First-principles data

Calculations on conichalcite calcium copper arsenate hydroxide with r²SCAN yield a shear elastic modulus of 44.7 GPa, a Young's modulus of 115 GPa, a Poisson's coefficient ν of 0.29, a crystal density of 4.34 g/cm³, a modulus of hydrostatic compression of 91.1 GPa and a universal anisotropic index of 0.24. Measurements on it find a density of 4.33 g/cm³ (higginsite, single crystal).
Calculations on YMn5Al7 [Cm] with r²SCAN yield a shear elastic modulus of 70.3 GPa, a Young's modulus of 167 GPa, a Poisson's coefficient ν of 0.18, a crystal density of 4.52 g/cm³, a modulus of hydrostatic compression of 87.7 GPa and a universal anisotropic index of 0.20.
With r²SCAN, we obtain for the Zr-Zn-Al compound Zr₆ZnAl [No. 123] a shear elastic modulus of 53.0 GPa, a Young's modulus of 135 GPa, a Poisson's coefficient ν of 0.27, a crystal density of 6.41 g/cm³, a modulus of hydrostatic compression of 99.0 GPa and a universal anisotropic index of 0.43.
With r²SCAN, we obtain for Ca2Ir3Ga [R-3m] a shear elastic modulus of 56.0 GPa, a Young's modulus of 149 GPa, a Poisson's coefficient ν of 0.33, a crystal density of 11.3 g/cm³, a modulus of hydrostatic compression of 149 GPa and a universal anisotropic index of 0.29.
Calculations on the V-Pt-Zn compound VPt₉Zn₂ [No. 123] with r²SCAN yield a shear elastic modulus of 94.4 GPa, a Young's modulus of 251 GPa, a Poisson's coefficient ν of 0.33, a crystal density of 18.2 g/cm³, a modulus of hydrostatic compression of 243 GPa and a universal anisotropic index of 0.28.
With r²SCAN, we obtain for the Zr-Ir-Sn compound Zr₆IrSn₂ [No. 189] a shear elastic modulus of 54.7 GPa, a Young's modulus of 142 GPa, a Poisson's coefficient ν of 0.30, a crystal density of 8.18 g/cm³, a modulus of hydrostatic compression of 119 GPa and a universal anisotropic index of 0.50.
With r²SCAN, we obtain for the Ti-Fe-Co compound Ti₄FeCo [No. 65] a shear elastic modulus of 72.0 GPa, a Young's modulus of 183 GPa, a Poisson's coefficient ν of 0.27, a crystal density of 5.87 g/cm³, a modulus of hydrostatic compression of 134 GPa and a universal anisotropic index of 0.17.
Calculations on the Hf-Ni-Rh compound Hf₂Ni₃Rh₃ [No. 47] with r²SCAN yield a shear elastic modulus of 107 GPa, a Young's modulus of 274 GPa, a Poisson's coefficient ν of 0.28, a crystal density of 12.5 g/cm³, a modulus of hydrostatic compression of 212 GPa and a universal anisotropic index of 0.44.
Calculations on LaMnO₆Te [No. 15] with r2SCAN+U yield a shear elastic modulus of 53.7 GPa, a Young's modulus of 142 GPa, a Poisson's coefficient ν of 0.33, a crystal density of 5.66 g/cm³, a modulus of hydrostatic compression of 133 GPa and a universal anisotropic index of 0.97.
Calculations on MnRuIrAl [F-43m] with r²SCAN yield a shear elastic modulus of 136 GPa, a Young's modulus of 342 GPa, a Poisson's coefficient ν of 0.25, a crystal density of 11.6 g/cm³, a modulus of hydrostatic compression of 230 GPa and a universal anisotropic index of 0.23.
With r²SCAN, we obtain for the Hf-Rh-Ga compound HfRh₄Ga₃ [No. 123] a shear elastic modulus of 72.1 GPa, a Young's modulus of 194 GPa, a Poisson's coefficient ν of 0.34, a crystal density of 11.5 g/cm³, a modulus of hydrostatic compression of 208 GPa and a universal anisotropic index of 0.80.
Calculations on the Ta-Mo-Au compound Ta₃Mo₂Au [No. 123] with r²SCAN yield a shear elastic modulus of 63.0 GPa, a Young's modulus of 173 GPa, a Poisson's coefficient ν of 0.37, a crystal density of 15.1 g/cm³, a modulus of hydrostatic compression of 223 GPa and a universal anisotropic index of 0.28.
With r²SCAN, we obtain for Ba2Au2Al [C2/m] a shear elastic modulus of 10.4 GPa, a Young's modulus of 28.1 GPa, a Poisson's coefficient ν of 0.35, a crystal density of 7.56 g/cm³, a modulus of hydrostatic compression of 29.0 GPa and a universal anisotropic index of 1.5.
Calculations on Ga7S10 [R32] with r²SCAN yield a shear elastic modulus of 22.4 GPa, a Young's modulus of 52.7 GPa, a Poisson's coefficient ν of 0.18, a crystal density of 3.49 g/cm³, a modulus of hydrostatic compression of 26.5 GPa and a universal anisotropic index of 0.25.
Calculations on the strontium lanthanum nitride SrLaN₂ [No. 12] with r²SCAN yield a shear elastic modulus of 35.4 GPa, a Young's modulus of 86.0 GPa, a Poisson's coefficient ν of 0.21, a crystal density of 5.32 g/cm³, a modulus of hydrostatic compression of 42.8 GPa and a universal anisotropic index of 2.0.
With r2SCAN+rVV10, we obtain for C₁₈H₂₂CuN₄O₈S₂ [No. 2] a shear elastic modulus of 9.4 GPa, a Young's modulus of 24.5 GPa, a Poisson's coefficient ν of 0.30, a crystal density of 1.88 g/cm³, a modulus of hydrostatic compression of 18.1 GPa and a universal anisotropic index of 4.8.